Calculations on SnO2 (P42/mnm) with W on 3.12% of the Sn sites (8.6×10²⁰ cm⁻³) (periodic array of neutral dopants, at the undoped r2SCAN lattice, no spin-orbit coupling) with TASK on r2SCAN geometries (remark: not checked against measurements; dopant states pin the Fermi level, so the carrier count is an estimate) yield a mean energy of the minority-spin W d level in the conduction band (above the valence band edge) of 4.64 eV, a bottom of the minority-spin W d level in the conduction band (above the valence band edge) of 4.30 eV, a top of the minority-spin W d level in the conduction band (above the valence band edge) of 4.93 eV, an occupancy f of the W-d level in the CB (minority spin) of 0.0 % and a share on W of the minority-spin W d level in the conduction band of 67 %.
With r2SCAN+rVV10 on rescaled rev-vdW-DF2 geometries, we obtain for S substituting for one Ru atom at a depth of 0.7 Å in Ru(101̄0) (S moves off-site on relaxation) (remark: the same calculation in rev-vdW-DF2 missed its lab check on pure metals) an E_sub (S from H₂S(g) − H₂(g), Ru to Ru(s)) of -1.38 eV and a segregation energy relative to the equivalent site 4.6 Å below the surface (negative if this site is favored) of -3.49 eV.
Calculations on the gas-phase dissociative ionization e⁻ + BCl(NEtMe) → B(NEtMe)⁺ + Cl + 2 e⁻ with r2SCAN-D4//ωB97X-D3(BJ) (remark: not checked against measurements) yield a 0 K thermochemical threshold energy of 11.77 eV.
Calculations on Ge (Fd-3m) with In on 1.85% of the Ge sites (8.1×10²⁰ cm⁻³) (periodic array of neutral dopants, at the undoped r2SCAN lattice, no spin-orbit coupling, conduction band edge taken at L) with HSE06 on r2SCAN geometries (remark: not checked against measurements) yield an energy of the Γ valley above the CBM (undoped) of -0.035 eV, a change from undoped to doped in the band-edge-referenced energy of the conduction valley at k = 0 of 0.001 eV, a position of the conduction band's Δ minimum (k = 0.81 ΓX) with respect to Ec before doping of 0.318 eV and a (EΔ − Ec)_doped − (EΔ − Ec)_undoped for the conduction valley at k = 0.81 ΓX of -0.016 eV.